Computed values

1. Na2Te2AsPO10 (space group P1): MACE-MPA-0 (machine-learned potential) polycrystalline shear wave velocity 2.297 km/s, Debye temperature derived from elastic moduli 308.1 K
2. Hf5Zr3N4 (space group Cm): r²SCAN polycrystalline shear wave velocity 2.962 km/s, Debye temperature derived from elastic moduli 391.0 K
3. Al2 Cu2 S2 Se1 Te1 (space group P1, No. 1): PET-MAD-S 1.6+D3(BJ) (machine-learned potential) polycrystalline shear wave velocity 2.588 km/s, Debye temperature derived from elastic moduli 313.5 K
4. Ge5 Ir8 La4 Si3 (space group C2, No. 5): PET-MAD-S 1.6 (machine-learned potential) polycrystalline shear wave velocity 2.130 km/s, Debye temperature derived from elastic moduli 270.1 K
5. Au3 Ba2 O6 Sr1 (space group C2/m, No. 12): MACE-MPA-0 (machine-learned potential) polycrystalline shear wave velocity 1.517 km/s, Debye temperature derived from elastic moduli 179.5 K
6. F1 O3 P1 Sr1 (space group P21/c, No. 14): GGA-PBEsol polycrystalline shear wave velocity 2.837 km/s, Debye temperature derived from elastic moduli 393.8 K
7. Pb5 S4 Se1 Sn1 Te1 (space group Pm, No. 6): PET-OMat-S (machine-learned potential) polycrystalline shear wave velocity 1.551 km/s, Debye temperature derived from elastic moduli 167.0 K
8. NiAg3Cu2Al8 (space group Pm): EAM (force field) (remark: doubtful: it relaxed to a cell whose proportions differ from the given one's by over 8%) polycrystalline shear wave velocity 2.544 km/s, Debye temperature derived from elastic moduli 340.1 K